Computed values

ScNiP(100) slab (space group Pnma, no. 62), t_film = 9.4 Å by PBEsol+DMFT => maximum PM-phase persistent d-shell moment 0.074 Bohr magnetons, largest instantaneous d-shell moment m_inst 1.002 Bohr magnetons, quasiparticle mass enhancement 1/Z 1.092
NiPS (space group Pca21, no. 29) by PBEsol+DMFT => maximum PM-phase persistent d-shell moment 0.145 Bohr magnetons, largest instantaneous d-shell moment m_inst 1.067 Bohr magnetons, quasiparticle mass enhancement 1/Z 1.248
FeSn2 (space group I4/mcm, no. 140) by PBEsol+DMFT (remark: not the ground state) => maximum PM-phase persistent d-shell moment 1.449 Bohr magnetons, largest instantaneous d-shell moment m_inst 2.150 Bohr magnetons
CaNi8 (space group I4/mmm), neutral O interstitial, 27-atom cell by PBEsol+DMFT => maximum PM-phase persistent d-shell moment 0.348 Bohr magnetons, largest instantaneous d-shell moment m_inst 1.040 Bohr magnetons
NdRh2B2C(100) slab (space group I4/mmm, no. 139), t_film = 3.8 Å by PBEsol+DMFT => maximum PM-phase persistent d-shell moment 0.033 Bohr magnetons, largest instantaneous d-shell moment m_inst 1.192 Bohr magnetons, quasiparticle mass enhancement 1/Z 1.064
AgP2VS6 (space group P2/c, no. 13), sheet, number of layers: 1 by PBEsol+DMFT (remark: not the ground state) => maximum PM-phase persistent d-shell moment 2.005 Bohr magnetons, largest instantaneous d-shell moment m_inst 2.462 Bohr magnetons
hcp Ni by PBEsol+DMFT => maximum PM-phase persistent d-shell moment 0.334 Bohr magnetons, largest instantaneous d-shell moment m_inst 1.041 Bohr magnetons
Fe2Ni3Cu(110) slab (space group P4/mmm, no. 123), t_film = 3.5 Å by PBEsol+DMFT => maximum PM-phase persistent d-shell moment 2.805 Bohr magnetons, largest instantaneous d-shell moment m_inst 2.923 Bohr magnetons
Rb2AgNiF6(110) slab (space group Fm-3m, no. 225), t_film = 5.9 Å by PBEsol+DMFT => maximum PM-phase persistent d-shell moment 1.804 Bohr magnetons, largest instantaneous d-shell moment m_inst 1.861 Bohr magnetons
Ta2NbV2N5 (space group P3m1, no. 156) by PBEsol+DMFT => maximum PM-phase persistent d-shell moment 0.000 Bohr magnetons, largest instantaneous d-shell moment m_inst 1.683 Bohr magnetons
LiRuO2 (space group Pnnm, no. 58) by PBEsol+DMFT => maximum PM-phase persistent d-shell moment 0.263 Bohr magnetons, largest instantaneous d-shell moment m_inst 1.366 Bohr magnetons, quasiparticle mass enhancement 1/Z 1.342
RuCo3(10-10) slab (space group P-3m1, no. 164), t_film = 4.4 Å by PBEsol+DMFT => maximum PM-phase persistent d-shell moment 1.218 Bohr magnetons, largest instantaneous d-shell moment m_inst 1.764 Bohr magnetons, quasiparticle mass enhancement 1/Z 2.760
Ti5Ru (space group P63/mmc, no. 194) by PBEsol+DMFT => maximum PM-phase persistent d-shell moment 0.243 Bohr magnetons, largest instantaneous d-shell moment m_inst 1.676 Bohr magnetons, quasiparticle mass enhancement 1/Z 1.209
Y3CoAlS7 (space group P63, no. 173) by PBEsol+DMFT => maximum PM-phase persistent d-shell moment 0.826 Bohr magnetons, largest instantaneous d-shell moment m_inst 1.483 Bohr magnetons
MnFeB2 (space group Amm2) by PBEsol+DMFT => maximum PM-phase persistent d-shell moment 1.474 Bohr magnetons, largest instantaneous d-shell moment m_inst 2.346 Bohr magnetons
wolframite-type FeVO4 (space group P2/c, no. 13), neutral oxygen interstitial, 24-atom host supercell by PBEsol+DMFT (remark: not the ground state) => maximum PM-phase persistent d-shell moment 4.612 Bohr magnetons, largest instantaneous d-shell moment m_inst 4.653 Bohr magnetons
Zn2Cr3GaSe8 (space group R-3m, no. 166), neutral vacancy on the chromium sublattice, 28-atom host supercell by PBEsol+DMFT (remark: not the ground state) => maximum PM-phase persistent d-shell moment 3.262 Bohr magnetons, largest instantaneous d-shell moment m_inst 3.465 Bohr magnetons
MgCu2V2O8 (space group C2/m, no. 12) by PBEsol+DMFT (remark: not the ground state) => maximum PM-phase persistent d-shell moment 0.779 Bohr magnetons, largest instantaneous d-shell moment m_inst 1.439 Bohr magnetons
NbSn2S6 (space group P-31m) by PBEsol+DMFT => maximum PM-phase persistent d-shell moment 0.194 Bohr magnetons, largest instantaneous d-shell moment m_inst 1.659 Bohr magnetons, quasiparticle mass enhancement 1/Z 1.126
IrCoGe2 (space group P4/mmm), (110) surface, 6.2 Å film by PBEsol+DMFT => maximum PM-phase persistent d-shell moment 0.416 Bohr magnetons, largest instantaneous d-shell moment m_inst 1.438 Bohr magnetons, quasiparticle mass enhancement 1/Z 1.415
Mo3RuN4 (space group P-6m2) by PBEsol+DMFT => maximum PM-phase persistent d-shell moment 0.250 Bohr magnetons, largest instantaneous d-shell moment m_inst 1.682 Bohr magnetons
Fe3Al2Ge(10-10) slab (space group P63/mmc, no. 194), t_film = 4.2 Å by PBEsol+DMFT => maximum PM-phase persistent d-shell moment 2.050 Bohr magnetons, largest instantaneous d-shell moment m_inst 2.416 Bohr magnetons
Ni4AuS8 (space group F-43m, no. 216) by PBEsol+DMFT => maximum PM-phase persistent d-shell moment 0.116 Bohr magnetons, largest instantaneous d-shell moment m_inst 1.126 Bohr magnetons
Sc2MnGe2 (space group P4/mbm, no. 127), molybdenum substituting for manganese, substituted fraction x = 1/6 by PBEsol+DMFT (remark: not the ground state) => maximum PM-phase persistent d-shell moment 3.279 Bohr magnetons, largest instantaneous d-shell moment m_inst 3.479 Bohr magnetons
Hf3TaMn4 (space group P4/mmm), (110) surface, 4.4 Å film by PBEsol+DMFT => maximum PM-phase persistent d-shell moment 1.642 Bohr magnetons, largest instantaneous d-shell moment m_inst 2.488 Bohr magnetons, quasiparticle mass enhancement 1/Z 2.496
Ta2Pt9Ni (space group P4/mmm), neutral Ta vacancy, 24-atom cell by PBEsol+DMFT => maximum PM-phase persistent d-shell moment 0.734 Bohr magnetons, largest instantaneous d-shell moment m_inst 1.106 Bohr magnetons
hexagonal CrSi2 by PBEsol+DMFT => maximum PM-phase persistent d-shell moment 0.000 Bohr magnetons, largest instantaneous d-shell moment m_inst 1.808 Bohr magnetons
FeCo4Pd3Pt2 (space group Pmmm, no. 47) by PBEsol+DMFT => maximum PM-phase persistent d-shell moment 2.798 Bohr magnetons, largest instantaneous d-shell moment m_inst 2.948 Bohr magnetons
TaFe2Ni9 (space group P4/mmm, no. 123) by PBEsol+DMFT => maximum PM-phase persistent d-shell moment 2.658 Bohr magnetons, largest instantaneous d-shell moment m_inst 2.833 Bohr magnetons
MgAg2TiSe4 (space group I-4), neutral Ag-on-Ti antisite, 32-atom cell by PBEsol+DMFT => maximum PM-phase persistent d-shell moment 0.000 Bohr magnetons, largest instantaneous d-shell moment m_inst 1.446 Bohr magnetons
La5CoAu2(010) slab (space group Pbam, no. 55), t_film = 18.6 Å by PBEsol+DMFT => maximum PM-phase persistent d-shell moment 0.050 Bohr magnetons, largest instantaneous d-shell moment m_inst 1.410 Bohr magnetons, quasiparticle mass enhancement 1/Z 1.014
CuNi5Te8 (space group I-4m2, no. 119), neutral vacancy on the nickel sublattice (4-fold site), 28-atom host supercell by PBEsol+DMFT => maximum PM-phase persistent d-shell moment 0.111 Bohr magnetons, largest instantaneous d-shell moment m_inst 1.018 Bohr magnetons